Computed values

crystal  space group  functional  result
Li3UO4  I4/mmm  r²SCAN+U  single-axis rms displacement u_rms (Li, 0 K) 0.096 Å; single-axis rms displacement u_rms (U, 0 K) 0.026 Å; single-axis rms displacement u_rms (O, 0 K) 0.062 Å
SrMgBiF  P4/nmm  r²SCAN+rVV10  single-axis rms displacement u_rms (Sr, 0 K) 0.045 Å; single-axis rms displacement u_rms (Mg, 0 K) 0.060 Å; single-axis rms displacement u_rms (Bi, 0 K) 0.035 Å; single-axis rms displacement u_rms (F, 0 K) 0.067 Å
CrSnO4  C2/m  r²SCAN+U  single-axis rms displacement u_rms (Cr, 0 K) 0.035 Å; single-axis rms displacement u_rms (Sn, 0 K) 0.030 Å; single-axis rms displacement u_rms (O, 0 K) 0.053 Å
TbN  Fm-3m  r2SCAN  single-axis rms displacement u_rms (Tb, 0 K) 0.030 Å; single-axis rms displacement u_rms (N, 0 K) 0.057 Å